formula & symmetry & functional & Drude plasma frequency [eV] & r.m.s. Fermi speed [×10⁵ m/s] & resistivity–mean free path product (ρλ) [×10⁻¹⁶ Ω m²] & ω$_p$,min [eV] & largest principal value of ω$_p$ [eV] & ρ × λ (best axis) [×10⁻¹⁶ Ω m²] \\
\hline
W$_2$P$_3$ & #12 & r2SCAN meta-GGA & 2.89 & 4.03 & 26.2 & 2.08 & 3.91 & 16.4 \\
Mn$_3$Rh$_5$ & #38 & r2SCAN meta-GGA & 3.56 & 2.39 & 10.8 & 3.21 & 4.03 & 8.81 \\
SrZn$_4$ & #139 & r2SCAN meta-GGA & 6.08 & 7.79 & 11.0 & 5.69 & 6.27 & 9.95 \\
SnGeSb$_2$ & #166 & r2SCAN+rVV10 & 9.25 & 13.8 & 8.33 & 9.21 & 9.27 & 8.28 \\
ScPd$_2$Ga$_2$ & #59 & r2SCAN meta-GGA & 4.64 & 5.19 & 12.4 & 3.71 & 5.10 & 10.4 \\
MnAu$_3$In & #11 & r2SCAN meta-GGA & 5.16 & 8.43 & 16.6 & 2.93 & 6.20 & 11.9 \\
Sr2Zn2Sn3 & Cmcm & r2SCAN meta-GGA & 2.67 & 4.99 & 40.9 & 1.81 & 3.61 & 24.4 \\
La2GaSi2 & C2/m & r2SCAN meta-GGA & 2.37 & 4.19 & 38.5 & 2.18 & 2.55 & 32.4 \\